According to ωB97X-D3(BJ), gaseous Nb(O)Me3 (name: trimethyloxoniobium) has a q_Hirshfeld(Nb) of 0.88 e, a q_Hirshfeld(O) of -0.40 e and a Hirshfeld charge on each CH3 ligand of -0.16 e.
At the ωB97X-D3(BJ) level, gaseous Nb(NtBu)H3⁻ (doublet, anion of: (tert-butylimido)trihydridoniobium) shows a q_Hirshfeld(Nb) of 0.29 e, a q_Hirshfeld(NtBu) of -0.50 e, a least positive Hirshfeld partial charge on a single terminal hydrogen at the niobium center of -0.28 e, a maximum partial charge (Hirshfeld) of any monatomic H ligand on the central Nb of -0.25 e, a Hirshfeld spin density on Nb of 0.93 and a Hirshfeld spin on the t-butylimido ligand of -0.01.
At the ωB97X-D3(BJ) level, gaseous NbOF3⁻ (doublet, anion of: trifluorooxoniobium) shows a q_Hirshfeld(Nb) of 0.68 e, a q_Hirshfeld(O) of -0.55 e, a minimum Hirshfeld charge on a single F atom of -0.39 e, a highest Hirshfeld charge on any F atom of -0.37 e, a Hirshfeld spin density on Nb of 0.86 and a Hirshfeld spin density on O of 0.03.
According to ωB97X-D3(BJ), gaseous Nb(NtBu)Br3 (name: tribromo(tert-butylimido)niobium) has a q_Hirshfeld(Nb) of 0.64 e, a q_Hirshfeld(NtBu) of -0.11 e and a Hirshfeld charge per Br atom of -0.18 e.
At the ωB97X-D3(BJ) level, gaseous NbF2⁺ (triplet, cation of: niobium difluoride) shows a q_Hirshfeld(Nb) of 1.36 e, a Hirshfeld charge per F atom of -0.18 e, a Hirshfeld spin density on Nb of 1.99 and a Hirshfeld Nα − Nβ for each F atom of 0.01.
According to ωB97X-D3(BJ), gaseous Nb(NH2)2⁻ (triplet, anion of: diamidoniobium) has a q_Hirshfeld(Nb) of -0.32 e, a Hirshfeld q(NH2) per ligand of -0.34 e, a Hirshfeld spin density on Nb of 1.99 and a ρ_spin(Hirshfeld) per NH₂ ligand of 0.00.
At the ωB97X-D3(BJ) level, gaseous NbO(OMe)3⁻ (doublet, anion of: trimethoxooxoniobium) shows a q_Hirshfeld(Nb) of 0.72 e, a partial charge (Hirshfeld) of the lone O on central Nb of -0.55 e, a Hirshfeld charge of the least positive methoxo (OCH₃) ligand of -0.39 e, a most positive Hirshfeld fragment charge of a methoxo (OCH₃) ligand of -0.38 e, a Hirshfeld spin density on Nb of 0.78 and an unpaired spin population on the terminal O of the central Nb from Hirshfeld analysis of 0.03.
According to ωB97X-D3(BJ), gaseous NbH3⁻ (quartet, anion of: niobium trihydride) has a q_Hirshfeld(Nb) of -0.13 e, a Hirshfeld charge per H atom of -0.29 e, a Hirshfeld spin density on Nb of 2.90 and a Hirshfeld Nα − Nβ for each H atom of 0.04.
According to ωB97X-D3(BJ), gaseous Nb(NtBu)Br2⁻ (triplet, anion of: dibromo(tert-butylimido)niobium) has a q_Hirshfeld(Nb) of 0.32 e, a q_Hirshfeld(NtBu) of -0.47 e, a Hirshfeld charge per Br atom of -0.42 e, a Hirshfeld spin density on Nb of 1.87, a Hirshfeld spin on the t-butylimido ligand of -0.02 and a Hirshfeld Nα − Nβ for each Br atom of 0.08.
According to ωB97X-D3(BJ), gaseous Nb(SiH3)Cl4 (name: tetrachloro(silyl)niobium) has a q_Hirshfeld(Nb) of 0.63 e, a q_Hirshfeld(SiH3) of -0.05 e, a minimum Hirshfeld charge on a single Cl atom of -0.15 e and a highest Hirshfeld charge on any Cl atom of -0.13 e.
According to ωB97X-D3(BJ), gaseous NbCl4(SMe)⁻ (doublet, anion of: tetrachloro(methanethiolato)niobium) has a q_Hirshfeld(Nb) of 0.53 e, a minimum Hirshfeld charge on a single Cl atom of -0.36 e, a highest Hirshfeld charge on any Cl atom of -0.29 e, a Hirshfeld charge on the methanethiolato ligand of -0.25 e, a Hirshfeld spin density on Nb of 0.80 and a min. Hirshfeld spin on one Cl atom of 0.01.
At the ωB97X-D3(BJ) level, gaseous Nb(O)Me2⁻ (triplet, anion of: dimethyloxoniobium) (remark: a ground state's spin is unsure) shows a q_Hirshfeld(Nb) of 0.40 e, a q_Hirshfeld(O) of -0.56 e, a Hirshfeld charge on each CH3 ligand of -0.42 e, a Hirshfeld spin density on Nb of 1.84, a Hirshfeld spin density on O of -0.01 and a Hirshfeld ρs per Me ligand of 0.08.
At the ωB97X-D3(BJ) level, gaseous NbO(NH2)3⁻ (doublet, anion of: triamidooxoniobium) shows a q_Hirshfeld(Nb) of 0.59 e, a q_Hirshfeld(O) of -0.57 e, a least positive Hirshfeld partial charge on an amido (NH2) ligand of -0.36 e, a most positive Hirshfeld (stockholder) charge on any NH₂ ligand of -0.31 e, a Hirshfeld spin density on Nb of 0.84 and a Hirshfeld spin density on O of 0.01.
According to ωB97X-D3(BJ), gaseous NbF (name: niobium monofluoride) has a q_Hirshfeld(Nb) of 0.30 e, a q_Hirshfeld(F) of -0.30 e, a Hirshfeld spin density on Nb of 3.94 and a Hirshfeld spin density on F of 0.06.
According to ωB97X-D3(BJ), gaseous Nb(NH2)4 (name: tetraamidoniobium) has a q_Hirshfeld(Nb) of 0.79 e, a Hirshfeld q(NH2) per ligand of -0.20 e, a Hirshfeld spin density on Nb of 0.83 and a ρ_spin(Hirshfeld) per NH₂ ligand of 0.04.
At the ωB97X-D3(BJ) level, gaseous NbF⁻ (quartet, anion of: niobium monofluoride) (remark: a ground state's spin is unsure) shows a q_Hirshfeld(Nb) of -0.62 e, a q_Hirshfeld(F) of -0.38 e, a Hirshfeld spin density on Nb of 2.95 and a Hirshfeld spin density on F of 0.05.
According to ωB97X-D3(BJ), gaseous NbEtF4 (name: ethyltetrafluoroniobium) has a q_Hirshfeld(Nb) of 1.04 e, a net Hirshfeld charge on the Et ligand of -0.06 e, a minimum Hirshfeld charge on a single F atom of -0.26 e and a highest Hirshfeld charge on any F atom of -0.23 e.